Formula & Space group & System & Theory & CBM effective mass [mₑ] \\
\hline
Bi5 S4 Sb1 Te5 & Cm & sheet, 1 layer & rVV10 & 0.11 \\